Crystal & Space group & Method & Result \\
\hline
BaCrF₅ & P2₁2₁2₁, No. 19 & r2SCAN+DMFT at 600 K & mean lasting moment of the Cr atoms by DMFT 2.92 μB \\
PrAu2Al & Pnma & r²SCAN & bulk modulus 94 GPa \\
NaCuMg3V3O12 & C2/c & r2SCAN+U & formation energy -2.50 eV per atom \\
Sr₃Zr₂O₇ & I4/mmm, No. 139 & HSE & calculated least direct gap 5.03 eV \\